Simulation summary

Mn3Fe3Co2Pt2 (space group P4mm) by DFT-r2SCAN → near-Fermi-level density of states (DOS, window half-width ≈ 0.2 eV) 0.353 states/eV per atom, spin polarization near the Fermi level -22.10 %, maximum local spin moment 3.741 Bohr magnetons
TaRu2In (space group Fm-3m) by DFT (LDA) (remark: doubtful: the average over energy may be far from the value at the Fermi level itself, and can even change the other way) → near-Fermi-level density of states (DOS, window half-width ≈ 0.2 eV) 0.159 states/eV per atom